Calculated properties

With r2SCAN+rVV10, we obtain for the etch step (*Si)2(*SiH)Si(OH) + HF(g) + H2O(g) → (*Si)(*SiH)SiF(OH) + *SiH + H2O(g) (HF breaking the Si-Si back bond, with H2O as the proton's relay) on OH,H-co-terminated Si(100)-(2×1), one OH and one H per dimer, with same-side placement of every OH in the row (surface unit cell of 1.18 nm²) (remark: this method missed its lab check on barriers; a higher saddle may lie on the way) an intrinsic activation energy (relative to the adsorbed reactant) of 1.84 eV, an ETS − E_separated reactants of 0.36 eV and a reverse activation barrier relative to the adsorbed products of 1.92 eV.